compound	case	theory	remark	result
Si(100)-(2×1):F with one F per dimer Si atom	one impact of a neutral 25 eV Ne atom, incident along the normal, on a line that passes 1.31 Å from Si 2.5 Å below the top and 0.63 Å from Si 3.9 Å below the top, slab at 0 K, depths below the host's highest atom, negative above it	r2SCAN molecular dynamics	one trajectory, not a mean	potential energy gain after 26.3 fs 1.48 eV; potential energy gain after 30.7 fs 3.41 eV; potential energy gain after 45.9 fs 14.20 eV; potential energy gain after 69.8 fs 9.86 eV; potential energy gain after 214.7 fs 13.45 eV; potential energy gain after 343.7 fs 10.88 eV
fluorinated monoclinic HfO2(-111), with 18.3 F per nm², then modified (O replaced by 2 F: 2.3 per nm²)	recoil ejection of HfF2 from the surface, kick along the outward normal to the group HfF2 as a whole, which has 5 Hf-F bonds to the surface and whose Hf lies 1.52 Å below the highest atom, 1.31 nm² cell at 0 K, one trajectory after a recoil of 10.04 eV	r2SCAN molecular dynamics	may be off, as the trajectory didn't conserve energy well	potential energy gain after 231.67 fs 5.48 eV; potential energy gain after 292.24 fs 4.36 eV; potential energy gain after 370.09 fs 5.87 eV